low-cristobalite SiO2(101) with 4.9 F per nm², ligand transfer F* + SiF2Cl2 → Cl* + SiF3Cl, which hands Cl to a top Si atom (originally bonded to 3 O and 1 F), in-plane supercell area: 1.63 nm2; HSE06-D3(BJ)//r2SCAN+rVV10 (remark: r2SCAN+rVV10 missed its lab check on barriers); activation barrier (from the adsorbed state) 2.03 eV; transition-state energy (relative to the separated reactants) 1.65 eV; reverse barrier (from the adsorbed products) 1.93 eV; overall barrier (largest rise from any state to a later one, desorption included) 2.03 eV
β-Si3N4(0001) slab with 6.0 NH2 and 6.0 NH surface sites per nm², reaction N-InMe2* + N2H4 → N-InMe(NHNH2)* + CH4 (co-reactant's ligand exchange; following N-H* + InMe3 → N-InMe2* + CH4; the grafted In is bonded to one N and two NH2 of the surface), computational cell spanning 1.50 nm^2; HSE06-D3(BJ)//r2SCAN+rVV10 (remark: r2SCAN+rVV10 missed its lab check on barriers; other bonds change too); activation barrier (from the adsorbed state) 1.52 eV
hydrogen-passivated Ge(100)-2×1 surface with one hydrogen atom on each dimer atom, etch step (*Ge)2(*GeH)GeF + HF(g) + NH3(g) → (*Ge)2GeF2 + *GeH2 + NH3(g) (HF breaking the Ge-Ge dimer bond, with NH3 as the proton's relay), lateral cell size: 1.28 nm²; r2SCAN+rVV10 (remark: this method missed its lab check on barriers); activation barrier (from the adsorbed state) 0.84 eV; overall barrier (largest rise from any state to a later one, desorption included) 0.84 eV
H-Si(110) surface with each top Si atom singly terminated, etch step (*Si)(*SiH)2Si• + COF2(g) → (*Si)(*SiH)2SiF + COF(g) (the dangling bond taking F from COF2), lateral cell size: 1.25 nm²; rev-vdW-DF2//r2SCAN+rVV10 (remark: r2SCAN+rVV10 missed its lab check on barriers; semilocal DFT tends to lower or remove radicals' barriers); activation barrier (from the adsorbed state) 0.91 eV; transition-state energy (relative to the separated reactants) 0.72 eV; reverse barrier (from the adsorbed products) 1.36 eV; overall barrier (largest rise from any state to a later one, desorption included) 0.91 eV
α-Al2O3(0001), hydroxylated, 15.3 bridging OH groups/nm², reaction O-AlEt2* + O3 → O-AlEt(CH2CH2-OOOH)* (oxidant's insertion; following O-H* + AlEt3 → O-AlEt2* + C2H6; the grafted Al is bonded to one O and one OH of the surface), 1.37 nm² simulation cell; r2SCAN+rVV10 (remark: not checked against measurements; a barrierless path may exist; a lower path may exist; its electronic state is in doubt; one determinant describes ozone poorly); activation barrier (from the adsorbed state) 0.21 eV